Computed values

CsRb2Ag3As2 [R-3m]
functional: PBEsol
remark: doubtful
directional harmonic mean hole mass ⟨1/mh*⟩⁻¹: 0.576 m_0

TaCoIrNi [Pmmm, no. 47]
functional: r2SCAN
formation enthalpy: -0.41 eV per atom

Ga2Se2Te [I41md, no. 109], under biaxial strain of -1% in the (100) plane
functional: r2SCAN
directional harmonic mean hole mass ⟨1/mh*⟩⁻¹: 0.473 m_0
E_strain: 1.266 meV/atom
average in-plane normal stress (+ tensile, − compressive): -0.610 GPa

VHfTaS6 [R3]
functional: PBEsol+DMFT
highest long-lived on-site d-electron moment in the paramagnetic (PM) phase: 1.707 Bohr magnetons
max. instantaneous d moment: 2.254 Bohr magnetons
quasiparticle mass renormalization: 2.952

C6H18AlCl3N2 [Pnma]
functional: HSE06+D3
me*: 1.15 m_0

CaNiOS [Cmc21]
functional: PBEsol
mean density of states in a window of roughly ±0.4 eV centred on EF: 0.865 states/eV per atom

ZrSnPtS6 [P3m1, no. 156], +1% biaxial strain in (0001), no Poisson relaxation
functional: revTPSS
directional harmonic mean hole mass ⟨1/mh*⟩⁻¹: 2.269 m_0

HfSSe [Pm]
functional: r²SCAN+rVV10
calculated Eg^dir: 0.867 eV

Mo2Pt2Se5Te3 [P3m1, no. 156]
functional: rVV10
remark: without LO-TO splitting
top zone-centre optical mode: 233 1/cm

thortveitite-type indium disilicate, under biaxial strain of -1.5% in the (010) plane
functional: PBEsol
remark: doubtful
directional harmonic mean hole mass ⟨1/mh*⟩⁻¹: 2.010 m_0

TaCu6Al5 [Cmmm, no. 65]
functional: r2SCAN
unit cell dimension a: 4.073 Å
cell length b: 12.52 Å
unit-cell parameter c: 6.295 Å
mass per unit volume: 7.215 g cm⁻³
average nearest-neighbor distance: 2.521 Å
smallest first-neighbour distance of tantalum: 2.660 Å

tetragonal magnesium fluoride
functional: QSGW
calculated Eg^dir: 13.78 eV
observed: optical gap 11.8 eV (single crystal, approximate one-photon absorption edge)